According to HISS, La7In (Fm-3m) (+4.5% uniaxial strain along [110]) has a V/N of 36.8 Å³/atom. At the DFT-r2SCAN level, Al1 Fe3 Ni2 (P3m1) shows a wavenumber of the lowest-lying optical phonon at the Brillouin zone centre (negative if imaginary) of -119.7 cm⁻¹. At the DFT-PBEsol level, Ag1 Cu1 Sr1 (P-6m2) shows a DOS within ~0.2 eV of E_F of 0.400 states/eV per atom, a G_VRH of 20.49 GPa, an aggregate Young's modulus Y (VRH) of 53.89 GPa, a C11 of 90.20 GPa, a C12 of 52.16 GPa and a C13 of 33.40 GPa. At the r2SCAN+rVV10 level, Pb2 S2 Se1 Sn2 Te1 (Cm) (remark: doubtful) shows a reciprocal of the direction-averaged inverse hole effective mass of 0.178 m_0. According to r2SCAN+D3(BJ), Hf1 Pt1 Se6 Sn1 (R3) (pressurized to 3 GPa) has an a of 6.403 Å, a c of 17.43 Å, a mass density of 7.775 g/cm^3, an average distance from each atom to its closest neighbor of 2.554 Å, a shortest Hf–X distance (X in the first shell) of 2.659 Å and a first-shell Hf bond distance (max.) of 2.673 Å. According to DFT-HSE06, Fe6Co4NiPd (C2/m) (remark: doubtful: it relaxed to a cell whose proportions differ from the given one's by over 8%) has a calculated bandgap energy of 0.00 eV. At the DFT-HSE06 level, Cu1 Ru1 Ta4 W4 (Cmmm) shows a V/N of 16.1 Å³/atom. At the DFT-PBEsol level, C6 Pb1 Si5 (Pmm2) shows a calculated bandgap energy of 0.66 eV. At the M08-HX level, Hf3 S8 Sr2 (C2/m) shows a calculated bandgap energy of 4.91 eV. At the DFT-r2SCAN level, S1 Se4 Sr5 (I4/mmm) (pressurized to 2 GPa) shows a relative change in volume ΔV/V_0 of -3.909 %. At the SevenNet-0 (machine-learned potential) level, Co4 Fe1 Mn1 (P6/mmm) (under uniaxial strain of +2.4% in the [0001] direction) shows a V/N of 11.2 Å³/atom. According to TASK, H1 Te1 Y1 (P6₃/mmc) has a calculated bandgap energy of 2.51 eV. At the DFT-PBEsol level, Cd1 Hg3 Te4 (Amm2) (applied [001]–[100] shear of +5.4%) shows a wavenumber of the lowest-lying optical phonon at the Brillouin zone centre (negative if imaginary) of 18.59 cm⁻¹. According to HISS, Ga1 N6 Sc3 Y2 (P3m1) (lattice parameters set to Sc₃In₂GaN₆ values) has a calculated bandgap energy of 3.77 eV. At the mTASK level, Mg2Al2S3Te2 (P-3m1) shows a calculated direct band gap of 4.463 eV. According to DFT-PBEsol, Cu1 Pd1 Zr1 (I4mm) has an orientationally averaged ρλ figure of merit of 13.72 10⁻¹⁶ Ω m², an in-plane ρ_0 × λ (⊥ c) of 12.45 10⁻¹⁶ Ω m², a ρλ along the c-axis of 17.26 10⁻¹⁶ Ω m² and a Poisson's ratio (Voigt–Reuss–Hill average) of 0.348.